crystal & case & method & remark & distance between Cl and its nearest neighbor Al in the +1 charge state [Å] & distance between Cl and its nearest neighbor Al in the -1 charge state [Å] \\
\hline
sapphire (aluminum oxide) & Cl interstitial defect & hybrid DFT (HSE06) & the guest may have taken a host atom's site; this charge state isn't settled & 2.14 & 2.18 \\